DFT results

Calculations on Fe5AlSi4 (#123) with OFR2 yield a density of states within about 0.2 eV of the Fermi level of 0.289 states/eV per atom. Calculations on AlGaSnBi2 (#131) with PBEsol yield a density of states within about 0.4 eV of the Fermi level of 0.500 states/eV per atom. With PET-OMat-S (machine-learned potential), we obtain for La4OsRhFe2Si8 (#8) (ε_biax = +0.5% in the (001) plane) a volume of 18.7 Å³ per atom. With r2SCAN, we obtain for NbMn4Co (F-43m) a magnetic moment of 1.72 μB per atom. With LDA, we obtain for Co2PtPd (#123) a magnetic moment of 1.08 μB per atom. With PBEsol, we obtain for CoAu5 (#123) a lowest optical phonon at the zone centre (negative if imaginary) of 40.06 cm⁻¹. Calculations on Ca2LaAgSe4 (#65) with HSE06 (remark: doubtful) yield a hole mass (harmonic mean over directions) of 0.522 m_e. With HSE06, we obtain for AgAu3Bi4O8 (#166) a density of 9.388 g/cm³, a mean distance to the nearest neighbour of 2.112 Å, a lattice constant a of 7.417 Å, a lattice constant c of 18.52 Å and a mean distance from the Bi site to its 6 nearest neighbours of 2.390 Å. Calculations on Lu3Al7 (Cmmm) with r2SCAN yield a density of states within about 0.2 eV of the Fermi level of 0.521 states/eV per atom. With r2SCAN, we obtain for Fe4PdAl2 (R-3m) (at 2 GPa) a theoretical band gap of 0.00 eV. With MACE-MPA-0 (machine-learned potential), we obtain for CaPdCuGa2 (I-4m2) (at 2.5 GPa) a volume of 18.3 Å³ per atom. With PBEsol+DMFT, we obtain for Cr4FeAl2O (#164) a largest lasting moment of a d shell in the paramagnet of 1.284 μB, a largest instantaneous moment of a d shell of 2.350 μB and a mass enhancement of the quasiparticles of 2.136. Calculations on MgTa2S4 (#58) with r2SCAN yield a formation energy of -1.38 eV per atom. Calculations on tetragonal La2CoO4 (#139) with HSE06 (remark: doubtful: the run may have ended in a false, metastable or unconverged electronic or spin state) yield a largest spin moment on one atom of 0.944 μB. When La2CoO4 (Cmce) is measured, the ordered moment is 2.9 μB (for Co). Calculations on MoSn3Te8 (#156) with LDA (remark: doubtful) yield a magnetic moment of 0.14 μB per atom. With r2SCAN, we obtain for Ti2Ni2In (#127) a lattice constant a of 6.931 Å, a lattice constant c of 3.075 Å, a density of 7.374 g/cm³ and a mean distance to the nearest neighbour of 2.554 Å. With r2SCAN, we obtain for TiCoGe (#62) a volume of 13.6 Å³ per atom. Calculations on Sr2ZrHfO6 (Fm-3m) with PBEsol yield an electron effective mass of 0.48 electron masses. Calculations on ZrIr2SiGe (#107) with SOGGA11 yield a volume of 16.4 Å³ per atom. With PBEsol, we obtain for Cd3ZnS4 (P-43m) (remark: doubtful) a static dielectric constant of 9.7. With PET-MAD-S 1.6 (machine-learned potential), we obtain for ordered Sn0.5Si0.5P (#122) an elastic constant C11 of 103.3 GPa, an elastic constant C12 of 55.69 GPa, an elastic constant C13 of 31.71 GPa, an elastic constant C33 of 49.89 GPa and an elastic constant C44 of 21.34 GPa. With MS-B86bl, we obtain for Al3B4N4P3 (#160) a density of states within about 0.4 eV of the Fermi level of 0.086 states/eV per atom. Calculations on MgHfSi2O7 (#5) with r2SCAN yield a hole mass (harmonic mean over directions) of 2.506 m_e and a median energy of the optical transitions of 11.98 eV. With r2SCAN-L, we obtain for Lu2SnSe (#166) a formation energy of -1.17 eV per atom.